DFT results

Q: What does r2SCAN+rVV10 give for SiH2I2 adsorbed on bare TiN(111), ending in Ti (coverage 1.08 per nm², reacted: split into SiH (on Ti), H (on Ti) and 2 × I (on Ti), 1 Si-H and 2 I-Si bonds opened) (remark: the program warned about an electronic state; may include a change of the slab's magnetic state; the slab's magnetism is unchecked; the slab's magnetism is probably much exaggerated)?
A: The nonlocal dispersion contribution to the adsorption energy is -0.63 eV.

Q: What does r2SCAN+rVV10 give for InMe3 adsorbed on bare rutile GeO2(110) (coverage 0.93 per nm², reacted: split into InC2H6 (on O) and CH3 (on Ge), 1 In-C bond opened)?
A: The nonlocal dispersion contribution to the adsorption energy is -0.49 eV.

Task: estimate the r2SCAN+rVV10 result for WCl5/fluorinated rutile-SnO2(110) (F_t 4.7 nm⁻², F_br 4.7 nm⁻²) (0.78 intact molecules per nm²) (remark: a self-trapped state could be lower; the gap nearly closes, so it's sensitive to the cell and method).
Answer: nonlocal dispersion contribution to the adsorption energy -0.48 eV, ΔZPE_ads 0.04 eV and highest harmonic ν̃ of the adsorbate 445 cm⁻¹

Q: What does r2SCAN+rVV10 give for ClF3 adsorbed on bare monoclinic HfO2(001) (coverage 0.95 per nm², reacted: split into FCl (on O) and 2 × F (on Hf), 2 Cl-F bonds opened) (remark: the surface is metastable, as it has a lower form)?
A: The nonlocal dispersion contribution to the adsorption energy is -0.32 eV.